BaMn(PO4)F2 in P21/c, (12-1) surface, ending in F over F (out of OF), O, 2 Mn and O, from the bulk band edges
functional: HSE
ionization potential: 7.75 eV

YMgCuP2 in P3m1, (10-12) surface, ending in P over Mg, from the bulk band edges
functional: HSE
ionization potential: 3.97 eV

BaBi₂O₆ in Fddd, #70, (111) slab, O-terminated, with Ba beneath, from the bulk band edges
functional: HSE
ionization potential: 7.64 eV

MgIn2S4 in Fd-3m, (110) surface, ending in half a plane of S over half a plane of In, half a plane of S and MgInS2, from the bulk band edges
functional: r²SCAN
ionization potential: 6.88 eV

CaSiP₂ in I4̄2d, #122, (101) slab, terminated by a half layer of P, with Ca beneath, from the bulk band edges
functional: r²SCAN
ionization potential: 4.22 eV

CdBe4Te5 in I-4m2, (001) surface, ending in half a plane of Cd over Te, from the bulk band edges
functional: HSE
ionization potential: 4.28 eV

AgGeTaO₅ in C2/c, #15, (110) slab, O-terminated, with AgGe beneath, from the bulk band edges
functional: r²SCAN
ionization potential: 6.62 eV

MgGa2O4 in P4122, (110) surface, ending in half a plane of Ga over MgGaO4, from the bulk band edges
functional: r²SCAN
ionization potential: 6.61 eV